compound, space group, case, theory, remark, result
Ba2ScO4, I4/mmm, "(001) surface, 6.6 Å film", HSE06, -, density of states within about 0.2 eV of the Fermi level 0.708 states/eV per atom
uranium technetium carbide UTcC₂, Pnma, "(0 0 1) slab, 11.0 Å thick film", MS-PBEl, -, density of states within about 0.2 eV of the Fermi level 1.405 states/eV per atom
Co₂PtCu₂ intermetallic, Immm, "(1 1 0) slab, 8.4 Å thick film", r2SCAN, -, density of states within about 0.2 eV of the Fermi level 0.595 states/eV per atom; spin polarisation near the Fermi level -46.98 %; largest spin moment on one atom 2.071 μB
matlockite-type CeOCl, -, -, PBEsol+SOC, -, "density of states within about 0.2 eV of the Fermi level 2.664 states/eV per atom; largest spin moment on one atom 0.878 μB; largest orbital moment on one atom, in size 1.098 μB"
Sc₄Zn₃Al intermetallic, R3̄m, "(112̄0) slab, 4.7 Å thick film", HSE06, -, density of states within about 0.2 eV of the Fermi level 0.944 states/eV per atom
Ni8Sn2Sb, Immm, "(001) surface, 16.4 Å film", N12, -, density of states within about 0.2 eV of the Fermi level 0.686 states/eV per atom
V₃Cr₅ intermetallic, P4/mmm, "(1 1 0) slab, 6.1 Å thick film", HSE06, -, density of states within about 0.2 eV of the Fermi level 0.840 states/eV per atom
titanium nickel gallium nitride Ti₄NiGaN₂, P6̄m2, -, HSE06, -, density of states within about 0.2 eV of the Fermi level 0.440 states/eV per atom
NiCu₂Al₂ intermetallic, -, "thin (010)-oriented layer, thickness ≈ 7 Å, indexed as {001} in the underlying tetragonal cell", LDA, doubtful, density of states within about 0.2 eV of the Fermi level 0.346 states/eV per atom
PdNi₂ intermetallic, P3̄m1, -, PBEsol, -, density of states within about 0.2 eV of the Fermi level 1.616 states/eV per atom; spin polarisation near the Fermi level -70.19 %; shear modulus (Hill average) 87.02 GPa; Young's modulus (Hill average) 230.1 GPa; elastic constant C11 360.2 GPa; elastic constant C12 158.3 GPa
Ti2Ni2Sn, P42/mnm, "(100) surface, 6.7 Å film", HISS, -, density of states within about 0.2 eV of the Fermi level 0.474 states/eV per atom
hafnium nitride Hf₂N, P3̄m1, "(101̄0) slab, 11.1 Å thick film", r²SCAN+SOC, -, density of states within about 0.2 eV of the Fermi level 0.840 states/eV per atom